Relaxed structures from a DFT study of these cases:
- tetrakis(ethylmethylamido)hafnium adsorbed on Si(100)-(2×1), with one NH2 and one H on each dimer, and every NH2 on the same side of the row
- the reaction N-H* + Hf(NEtMe)4 → N-Hf(NEtMe)3* + HNEtMe (Hf(NEtMe)4 = tetrakis(ethylmethylamido)hafnium) on Si(100)-(2×1), with one NH2 and one H on each dimer, and every NH2 on the same side of the row
- the reaction Si-H* + Hf(NEtMe)4 → Si-Hf(NEtMe)3* + HNEtMe (Hf(NEtMe)4 = tetrakis(ethylmethylamido)hafnium) on Si(100)-(2×1), with one NH2 and one H on each dimer, and every NH2 on the same side of the row

They can include metastable forms and reference structures, such as a clean host or a free molecule. Learned potentials proposed many of the starting structures, and made any amorphous part.

A slab (C9H51HfN7Si56), relaxed in r2SCAN+rVV10 with the first 32 atoms held:
124
Lattice="10.8715 0 0 0 10.8715 0 0 0 35" pbc="T T F"
H 0.806 0.806 6.006
H 6.239 0.804 6
H 1.912 1.912 6.006
H 7.35 1.914 6
H 3.524 3.524 6.006
H 8.957 3.522 6
H 4.63 4.63 6.006
H 10.068 4.632 6
H 0.804 6.239 6
H 6.242 6.242 6.006
H 7.348 7.348 6.006
H 1.914 7.35 6
H 3.522 8.957 6
H 8.959 8.959 6.006
H 4.632 10.068 6
H 10.066 10.066 6.006
Si 0 0 6.928
Si 5.436 0 6.928
Si 2.718 2.718 6.928
Si 8.154 2.718 6.928
Si 0 5.436 6.928
Si 5.436 5.436 6.928
Si 2.718 8.154 6.928
Si 8.154 8.154 6.928
Si 4.077 1.359 8.287
Si 9.513 1.359 8.287
Si 1.359 4.077 8.287
Si 6.795 4.077 8.287
Si 4.077 6.795 8.287
Si 9.513 6.795 8.287
Si 1.359 9.513 8.287
Si 6.795 9.513 8.287
Si 8.134 0.023 9.645
Si 5.46 2.701 9.642
Si 10.848 2.741 9.64
Si 8.168 5.415 9.647
Si 2.695 5.463 9.645
Si 0.028 8.134 9.644
Si 5.413 8.174 9.643
Si 2.738 10.842 9.643
Si 1.351 1.351 10.913
Si 4.084 4.088 10.919
Si 6.779 6.788 10.931
Si 9.521 9.515 10.922
Si 6.798 1.364 11.077
Si 9.516 4.08 11.075
Si 1.364 6.803 11.088
Si 4.07 9.498 11.082
Si 2.73 2.703 12.204
Si 8.173 8.133 12.223
Si 0 0.004 12.256
Si 5.417 5.444 12.275
Si 8.164 2.722 12.475
Si 0.008 5.435 12.473
Si 2.728 8.141 12.511
Si 5.438 10.86 12.455
Si 9.584 1.303 13.747
Si 4.021 1.428 13.694
Si 1.466 4.006 13.678
Si 6.738 4.149 13.721
Si 9.452 6.86 13.734
Si 6.882 9.432 13.676
Si 1.292 9.586 13.74
Si 4.141 6.718 13.812
Si 2.221 0.531 14.918
Si 0.534 2.247 14.939
Si 4.951 3.206 14.907
Si 7.643 5.948 14.945
Si 10.338 8.691 14.922
Si 8.613 10.391 14.944
Si 3.211 4.888 15.016
Si 5.965 7.695 14.969
H 2.59 0.225 16.337
H 5.336 2.774 16.285
H 8.017 5.566 16.346
H 10.672 8.354 16.339
N 8.029 10.846 16.519
N 0.313 2.767 16.6
N 2.631 5.046 16.639
N 5.694 8.319 16.575
H 5.395 9.287 16.591
H 1.902 4.317 16.728
H 10.458 3.444 16.796
H 8.61 0.567 17.094
H 2.967 9.075 17.136
H 7.621 10.104 17.076
H 5.08 7.786 17.19
H 0.333 2.066 17.328
H 0.043 6.264 17.346
H 1.748 7.824 17.273
C 2.429 8.451 17.863
H 5.127 3.932 18.145
H 9.806 5.158 18.14
H 8.932 7.458 18.211
C 10.514 5.985 18.329
H 3.559 2.041 18.476
H 1.806 9.118 18.479
Hf 2.678 5.698 18.575
H 5.235 1.525 18.697
N 3.34 7.64 18.656
C 9.731 7.165 18.898
H 4.631 9.273 18.88
H 10.389 8.024 19.048
C 4.441 2.149 19.113
C 4.876 3.61 19.161
N 0.729 5.5 19.169
H 5.933 7.197 19.423
C 4.188 8.47 19.491
N 3.867 4.515 19.697
H 5.799 3.707 19.753
H 9.271 6.914 19.855
H 4.197 1.767 20.107
H 10.377 4.042 20.079
C 5.3 7.69 20.165
C 0.246 4.812 20.349
H 3.578 8.988 20.251
H 4.9 6.924 20.83
H 5.928 8.36 20.756
H 1.063 4.305 20.865
C 3.763 4.479 21.141
H 10.636 5.482 21.075
H 3.387 3.519 21.521
H 3.077 5.256 21.5
H 4.737 4.665 21.616

A slab (C9H51HfN7Si56), relaxed in r2SCAN+rVV10 with the first 32 atoms held:
124
Lattice="10.8715 0 0 0 10.8715 0 0 0 35" pbc="T T F"
H 0.806 0.806 6.006
H 6.239 0.804 6
H 1.912 1.912 6.006
H 7.35 1.914 6
H 3.524 3.524 6.006
H 8.957 3.522 6
H 4.63 4.63 6.006
H 10.068 4.632 6
H 0.804 6.239 6
H 6.242 6.242 6.006
H 7.348 7.348 6.006
H 1.914 7.35 6
H 3.522 8.957 6
H 8.959 8.959 6.006
H 4.632 10.068 6
H 10.066 10.066 6.006
Si 0 0 6.928
Si 5.436 0 6.928
Si 2.718 2.718 6.928
Si 8.154 2.718 6.928
Si 0 5.436 6.928
Si 5.436 5.436 6.928
Si 2.718 8.154 6.928
Si 8.154 8.154 6.928
Si 4.077 1.359 8.287
Si 9.513 1.359 8.287
Si 1.359 4.077 8.287
Si 6.795 4.077 8.287
Si 4.077 6.795 8.287
Si 9.513 6.795 8.287
Si 1.359 9.513 8.287
Si 6.795 9.513 8.287
Si 8.132 0.023 9.643
Si 5.459 2.702 9.643
Si 10.848 2.74 9.643
Si 8.166 5.415 9.646
Si 2.697 5.461 9.644
Si 0.031 8.132 9.639
Si 5.412 8.177 9.647
Si 2.739 10.843 9.643
Si 1.356 1.35 10.916
Si 4.084 4.089 10.923
Si 6.778 6.788 10.933
Si 9.521 9.512 10.911
Si 6.793 1.361 11.077
Si 9.506 4.076 11.075
Si 1.369 6.805 11.083
Si 4.074 9.509 11.087
Si 2.737 2.7 12.212
Si 8.178 8.134 12.216
Si 10.87 10.867 12.246
Si 5.414 5.447 12.281
Si 8.149 2.716 12.477
Si 0.008 5.433 12.456
Si 2.733 8.148 12.506
Si 5.439 10.87 12.476
Si 9.579 1.29 13.73
Si 4.023 1.444 13.729
Si 1.459 4.009 13.663
Si 6.717 4.139 13.733
Si 9.46 6.855 13.718
Si 6.898 9.433 13.677
Si 1.29 9.582 13.734
Si 4.144 6.736 13.814
Si 2.205 0.534 14.916
Si 0.519 2.246 14.912
Si 7.661 5.931 14.925
Si 10.358 8.662 14.93
Si 4.912 3.251 14.954
Si 3.155 4.946 15.018
Si 6.002 7.682 14.963
Si 8.638 10.376 14.951
H 2.533 0.233 16.345
H 5.308 2.85 16.34
H 8.034 5.565 16.33
H 10.722 8.277 16.333
N 8.065 10.849 16.526
N 0.237 2.751 16.574
N 2.479 5.208 16.587
N 5.823 8.284 16.59
H 5.568 9.262 16.64
H 10.3 3.34 16.731
H 1.786 4.45 16.69
H 8.622 0.63 17.06
H 7.729 10.103 17.122
H 5.223 7.761 17.223
H 0.269 2.03 17.283
H 2.039 8.456 17.314
H 3.534 9.374 17.308
H 2.982 2.441 18.042
C 2.836 8.845 17.968
H 9.681 5.432 18.116
H 4.594 4.27 18.501
Hf 2.368 6.092 18.454
H 4.537 1.805 18.592
H 0.181 4.424 18.622
H 9.738 7.818 18.638
H 2.373 9.596 18.627
N 3.483 7.776 18.713
C 3.661 2.384 18.896
C 10.459 5.309 18.885
N 0.444 6.479 18.976
H 5.138 8.994 19.124
H 0.379 8.546 19.159
C 4.067 3.788 19.335
C 10.593 7.688 19.322
H 5.86 6.632 19.465
C 4.478 8.281 19.643
H 3.163 1.839 19.701
N 2.947 4.636 19.732
H 9.96 5.076 19.835
H 4.794 3.728 20.161
C 5.318 7.171 20.246
H 3.985 8.858 20.441
H 4.691 6.452 20.777
C 10.091 7.721 20.764
H 6.049 7.581 20.945
H 1.914 3.236 20.961
C 2.342 4.247 20.989
H 9.368 6.927 20.96
H 9.598 8.672 20.975
H 1.537 4.939 21.245
H 0.053 7.603 21.461
H 3.077 4.266 21.807

A slab (H28N4Si56), relaxed in r2SCAN+rVV10 with the first 32 atoms held:
88
Lattice="10.8715 0 0 0 10.8715 0 0 0 35" pbc="T T F"
H 0.806 0.806 6.006
H 6.239 0.804 6
H 1.912 1.912 6.006
H 7.35 1.914 6
H 3.524 3.524 6.006
H 8.957 3.522 6
H 4.63 4.63 6.006
H 10.068 4.632 6
H 0.804 6.239 6
H 6.242 6.242 6.006
H 7.348 7.348 6.006
H 1.914 7.35 6
H 3.522 8.957 6
H 8.959 8.959 6.006
H 4.632 10.068 6
H 10.066 10.066 6.006
Si 0 0 6.928
Si 5.436 0 6.928
Si 2.718 2.718 6.928
Si 8.154 2.718 6.928
Si 0 5.436 6.928
Si 5.436 5.436 6.928
Si 2.718 8.154 6.928
Si 8.154 8.154 6.928
Si 4.077 1.359 8.287
Si 9.513 1.359 8.287
Si 1.359 4.077 8.287
Si 6.795 4.077 8.287
Si 4.077 6.795 8.287
Si 9.513 6.795 8.287
Si 1.359 9.513 8.287
Si 6.795 9.513 8.287
Si 8.131 0.024 9.644
Si 5.458 2.696 9.643
Si 10.849 2.742 9.644
Si 8.177 5.414 9.643
Si 2.695 5.459 9.644
Si 0.023 8.131 9.643
Si 5.413 8.177 9.644
Si 2.74 10.85 9.643
Si 1.36 1.361 10.92
Si 4.077 4.077 10.919
Si 6.796 6.796 10.918
Si 9.513 9.513 10.919
Si 6.794 1.36 11.081
Si 9.513 4.078 11.082
Si 1.358 6.794 11.082
Si 4.076 9.513 11.081
Si 2.722 2.717 12.239
Si 5.44 5.433 12.235
Si 8.158 8.152 12.236
Si 0.005 10.869 12.236
Si 8.159 2.713 12.479
Si 0.005 5.43 12.483
Si 2.722 8.148 12.479
Si 5.441 10.866 12.479
Si 9.605 1.295 13.725
Si 4.008 1.427 13.724
Si 1.451 4.013 13.732
Si 6.726 4.147 13.723
Si 4.169 6.731 13.724
Si 9.441 6.865 13.725
Si 6.886 9.449 13.726
Si 1.289 9.581 13.723
Si 2.209 0.506 14.936
Si 4.93 3.224 14.936
Si 7.642 5.945 14.937
Si 10.361 8.662 14.937
Si 0.522 2.234 14.971
Si 3.244 4.956 14.97
Si 5.955 7.675 14.968
Si 8.674 10.392 14.966
H 2.588 0.127 16.335
H 5.312 2.845 16.335
H 8.022 5.566 16.336
H 10.741 8.285 16.337
N 8.365 0.02 16.609
N 0.209 2.723 16.615
N 2.95 5.455 16.614
N 5.638 8.17 16.609
H 7.828 0.872 16.716
H 10.593 3.602 16.73
H 2.43 6.316 16.733
H 5.15 9.05 16.721
H 10.643 2.025 17.205
H 2.567 4.751 17.234
H 5.204 7.475 17.204
H 7.977 10.183 17.221

A slab (C9H51HfN7Si56), relaxed in r2SCAN+rVV10 with the first 32 atoms held:
124
Lattice="10.8715 0 0 0 10.8715 0 0 0 35" pbc="T T F"
H 0.806 0.806 6.006
H 6.239 0.804 6
H 1.912 1.912 6.006
H 7.35 1.914 6
H 3.524 3.524 6.006
H 8.957 3.522 6
H 4.63 4.63 6.006
H 10.068 4.632 6
H 0.804 6.239 6
H 6.242 6.242 6.006
H 7.348 7.348 6.006
H 1.914 7.35 6
H 3.522 8.957 6
H 8.959 8.959 6.006
H 4.632 10.068 6
H 10.066 10.066 6.006
Si 0 0 6.928
Si 5.436 0 6.928
Si 2.718 2.718 6.928
Si 8.154 2.718 6.928
Si 0 5.436 6.928
Si 5.436 5.436 6.928
Si 2.718 8.154 6.928
Si 8.154 8.154 6.928
Si 4.077 1.359 8.287
Si 9.513 1.359 8.287
Si 1.359 4.077 8.287
Si 6.795 4.077 8.287
Si 4.077 6.795 8.287
Si 9.513 6.795 8.287
Si 1.359 9.513 8.287
Si 6.795 9.513 8.287
Si 8.125 0.028 9.642
Si 5.458 2.686 9.642
Si 10.844 2.742 9.647
Si 8.179 5.419 9.643
Si 2.702 5.455 9.638
Si 0.015 8.132 9.643
Si 2.745 10.853 9.643
Si 5.415 8.179 9.652
Si 1.366 1.365 10.917
Si 4.077 4.066 10.914
Si 6.803 6.797 10.927
Si 9.496 9.513 10.917
Si 6.785 1.349 11.091
Si 9.5 4.075 11.087
Si 1.366 6.795 11.063
Si 4.09 9.534 11.09
Si 2.719 2.722 12.249
Si 5.469 5.392 12.222
Si 0.012 10.857 12.212
Si 8.133 8.178 12.263
Si 5.438 0.011 12.532
Si 8.132 2.709 12.487
Si 0.019 5.428 12.457
Si 2.732 8.153 12.452
Si 4.174 6.702 13.644
Si 9.601 1.284 13.679
Si 1.441 4.019 13.738
Si 9.469 6.87 13.678
Si 1.306 9.581 13.706
Si 4.014 1.488 13.763
Si 6.692 4.107 13.778
Si 6.859 9.444 13.818
Si 2.194 0.525 14.908
Si 0.49 2.226 14.937
Si 3.252 4.971 14.937
Si 7.691 5.937 14.871
Si 10.389 8.645 14.914
Si 5.924 7.572 14.954
Si 8.724 10.387 14.959
Si 4.926 3.218 15.128
H 2.511 0.174 16.324
H 8.114 5.659 16.281
H 10.759 8.265 16.321
N 2.934 5.652 16.523
N 8.58 0.061 16.621
H 5.67 0.572 16.616
N 0.105 2.655 16.591
H 2.15 6.291 16.59
N 5.299 7.724 16.571
H 10.551 3.566 16.713
H 8 0.877 16.785
H 4.561 7.052 16.789
H 4.554 10.106 16.753
H 10.411 1.963 17.073
H 2.925 4.992 17.296
H 5.949 7.802 17.34
H 8.343 10.228 17.308
C 5.172 10.778 17.352
H 6.753 4.559 17.664
H 5.961 10.183 17.833
Hf 4.929 2.552 17.853
H 8.348 3.893 17.908
H 3.041 9.159 18.203
N 4.428 0.69 18.321
H 1.104 4.719 18.335
C 7.368 4 18.388
H 1.871 10.443 18.529
H 2.083 2.456 18.718
N 6.748 2.727 18.701
H 9.018 1.086 18.866
N 3.697 3.769 18.931
C 2.698 9.873 18.956
C 1.27 4.336 19.342
H 7.489 4.634 19.28
C 2.38 3.29 19.364
C 3.828 10.799 19.395
H 5.209 5.122 19.476
H 3.597 5.822 19.481
H 9.402 2.642 19.606
C 8.814 1.73 19.722
H 0.339 3.878 19.68
C 4.163 4.908 19.703
C 7.327 2.044 19.846
H 2.325 9.307 19.813
H 4.612 10.2 19.887
H 6.765 1.118 20.001
H 1.486 5.172 20.008
H 3.454 0.633 20.143
H 2.459 2.897 20.392
H 9.166 1.226 20.625
H 7.176 2.661 20.748
H 4.085 4.721 20.784

A slab (C9H51HfN7Si56), relaxed in r2SCAN+rVV10 with the first 32 atoms held:
124
Lattice="10.8715 0 0 0 10.8715 0 0 0 35" pbc="T T F"
H 0.806 0.806 6.006
H 6.239 0.804 6
H 1.912 1.912 6.006
H 7.35 1.914 6
H 3.524 3.524 6.006
H 8.957 3.522 6
H 4.63 4.63 6.006
H 10.068 4.632 6
H 0.804 6.239 6
H 6.242 6.242 6.006
H 7.348 7.348 6.006
H 1.914 7.35 6
H 3.522 8.957 6
H 8.959 8.959 6.006
H 4.632 10.068 6
H 10.066 10.066 6.006
Si 0 0 6.928
Si 5.436 0 6.928
Si 2.718 2.718 6.928
Si 8.154 2.718 6.928
Si 0 5.436 6.928
Si 5.436 5.436 6.928
Si 2.718 8.154 6.928
Si 8.154 8.154 6.928
Si 4.077 1.359 8.287
Si 9.513 1.359 8.287
Si 1.359 4.077 8.287
Si 6.795 4.077 8.287
Si 4.077 6.795 8.287
Si 9.513 6.795 8.287
Si 1.359 9.513 8.287
Si 6.795 9.513 8.287
Si 8.127 0.025 9.644
Si 5.458 2.689 9.645
Si 10.847 2.742 9.643
Si 8.182 5.416 9.643
Si 2.698 5.454 9.644
Si 0.018 8.131 9.644
Si 5.414 8.18 9.642
Si 2.742 10.854 9.644
Si 1.36 1.366 10.918
Si 4.077 4.068 10.922
Si 6.804 6.803 10.913
Si 9.504 9.511 10.919
Si 6.791 1.354 11.091
Si 9.51 4.073 11.085
Si 1.356 6.791 11.075
Si 4.086 9.524 11.08
Si 5.473 5.41 12.214
Si 0.005 10.864 12.222
Si 2.726 2.707 12.253
Si 8.142 8.166 12.252
Si 8.151 2.715 12.485
Si 0.005 5.429 12.483
Si 2.723 8.154 12.455
Si 5.438 10.869 12.506
Si 9.601 1.284 13.708
Si 4.027 1.456 13.749
Si 1.438 4.003 13.748
Si 6.695 4.112 13.745
Si 4.171 6.712 13.656
Si 9.435 6.862 13.716
Si 1.297 9.582 13.708
Si 6.872 9.446 13.781
Si 3.341 4.862 14.849
Si 2.218 0.502 14.924
Si 7.646 5.92 14.924
Si 5.918 7.609 14.948
Si 10.384 8.644 14.922
Si 0.509 2.211 14.964
Si 8.712 10.376 14.975
Si 4.99 3.157 15.078
H 2.555 0.094 16.321
H 8.053 5.587 16.326
H 10.759 8.272 16.328
N 0.133 2.702 16.607
N 3.161 5.268 16.619
N 5.298 7.828 16.59
N 8.532 10.864 16.649
H 10.411 3.524 16.657
H 4.654 8.606 16.686
H 7.854 0.719 16.841
H 3.638 6.156 16.814
H 5.593 1.014 16.862
H 2.205 5.375 16.943
H 10.557 1.971 17.153
H 5.999 7.916 17.316
H 8.413 10.123 17.328
H 7.263 2.723 17.503
H 4.459 10.698 17.476
C 5.114 0.657 17.777
Hf 4.451 3.703 17.887
H 8.33 4.031 17.965
C 7.453 3.455 18.298
H 5.889 0.239 18.442
N 4.376 1.722 18.426
H 1.459 4.056 18.448
N 6.302 4.345 18.377
H 7.354 6.169 18.46
H 2.496 10.502 18.612
H 1.675 1.189 18.704
H 1.669 6.575 18.82
C 6.591 5.609 19.021
H 5.689 6.224 19.073
C 2.337 0.507 19.242
N 3.276 4.392 19.418
C 1.826 4.479 19.39
H 8.626 2.057 19.466
H 0.18 5.892 19.494
C 3.646 1.213 19.586
C 7.77 2.725 19.598
C 1.27 5.892 19.575
H 6.908 2.131 19.911
H 6.962 5.483 20.048
H 4.297 0.521 20.145
H 1.833 0.175 20.153
H 1.406 3.83 20.177
H 3.426 2.046 20.255
H 8.014 3.423 20.402
H 1.529 6.297 20.554
C 3.822 4.634 20.742
H 4.881 4.366 20.774
H 3.739 5.683 21.055
H 3.307 4.026 21.502

A slab (C12H60HfN8Si56), relaxed in r2SCAN+rVV10 with the first 32 atoms held:
137
Lattice="10.8715 0 0 0 10.8715 0 0 0 35" pbc="T T F"
H 0.806 0.806 6.005
H 6.239 0.804 6
H 1.912 1.912 6.005
H 7.35 1.914 6
H 3.524 3.524 6.005
H 8.957 3.522 6
H 4.63 4.63 6.005
H 10.068 4.632 6
H 0.804 6.239 6
H 6.242 6.242 6.005
H 7.348 7.348 6.005
H 1.914 7.35 6
H 3.522 8.957 6
H 8.959 8.959 6.005
H 4.632 10.068 6
H 10.066 10.066 6.005
Si 0 0 6.928
Si 5.436 0 6.928
Si 2.718 2.718 6.928
Si 8.154 2.718 6.928
Si 0 5.436 6.928
Si 5.436 5.436 6.928
Si 2.718 8.154 6.928
Si 8.154 8.154 6.928
Si 4.077 1.359 8.287
Si 9.513 1.359 8.287
Si 1.359 4.077 8.287
Si 6.795 4.077 8.287
Si 4.077 6.795 8.287
Si 9.513 6.795 8.287
Si 1.359 9.513 8.287
Si 6.795 9.513 8.287
Si 8.132 0.022 9.641
Si 5.454 2.697 9.645
Si 10.852 2.742 9.644
Si 8.179 5.415 9.645
Si 2.69 5.459 9.642
Si 0.022 8.126 9.645
Si 5.412 8.179 9.641
Si 2.741 10.851 9.644
Si 1.364 1.364 10.922
Si 4.065 4.076 10.92
Si 6.797 6.801 10.915
Si 9.51 9.509 10.916
Si 6.799 1.36 11.076
Si 9.525 4.085 11.084
Si 1.353 6.786 11.089
Si 4.073 9.51 11.082
Si 5.431 5.441 12.217
Si 8.157 8.152 12.243
Si 0.008 10.862 12.224
Si 2.711 2.723 12.258
Si 8.172 2.715 12.466
Si 0.011 5.424 12.513
Si 2.717 8.139 12.478
Si 5.444 10.866 12.471
Si 9.617 1.29 13.709
Si 4.021 1.43 13.716
Si 6.731 4.156 13.681
Si 4.157 6.718 13.722
Si 9.442 6.873 13.741
Si 6.879 9.452 13.728
Si 1.286 9.577 13.717
Si 1.456 4.006 13.789
Si 2.24 0.483 14.928
Si 4.968 3.222 14.915
Si 7.612 5.957 14.908
Si 0.522 2.196 14.996
Si 3.268 4.949 15.014
Si 5.931 7.68 14.959
Si 10.359 8.677 14.954
Si 8.662 10.41 14.966
H 2.676 0.043 16.29
H 5.456 2.823 16.272
H 7.932 5.572 16.313
H 10.763 8.293 16.343
N 8.328 0.109 16.581
H 7.711 0.909 16.649
N 3 5.468 16.645
N 5.616 8.14 16.609
N 0.009 2.597 16.653
H 10.402 3.496 16.685
H 2.523 6.354 16.755
H 5.145 9.024 16.755
H 10.197 1.906 16.976
H 9.88 5.734 17.223
H 5.185 7.433 17.193
H 2.637 4.8 17.335
H 8.036 10.286 17.258
H 0.874 0.39 17.576
H 3.928 2.856 17.673
H 2.533 1.784 17.784
H 7.978 4.093 17.92
H 10.449 10.195 18.062
C 10.191 5.681 18.282
H 0.41 5.787 18.278
C 3.174 2.455 18.364
H 1.771 9.131 18.422
C 0.403 10.81 18.455
H 9.947 7.807 18.582
N 9.875 4.378 18.846
C 8.462 4.061 18.909
H 8.493 6.879 18.938
N 2.396 3.516 18.981
C 9.583 6.873 19.015
H 3.716 1.842 19.103
C 1.429 9.897 19.125
H 4.16 4.618 19.217
N 10.737 0.988 19.303
Hf 0.417 2.989 19.335
H 8.328 3.047 19.302
H 2.338 6.28 19.379
H 2.299 10.47 19.456
H 7.899 4.736 19.567
H 8.931 10.845 19.735
C 3.257 4.365 19.797
H 1.011 9.383 19.992
H 9.854 6.858 20.074
C 2.582 5.651 20.238
C 9.778 0.453 20.253
H 3.612 3.812 20.684
H 1.661 5.441 20.788
H 9.381 1.247 20.887
H 3.242 6.224 20.893
H 10.214 10.568 20.921
N 0.306 3.262 21.348
H 1.751 1.741 21.5
H 10.031 4.977 21.487
C 1.138 2.379 22.147
H 8.521 3.155 22.21
C 10.417 4.2 22.151
H 0.558 1.706 22.793
H 1.824 2.948 22.793
C 9.247 3.577 22.91
H 0.215 4.698 22.874
H 8.737 4.33 23.515
H 9.575 2.78 23.58
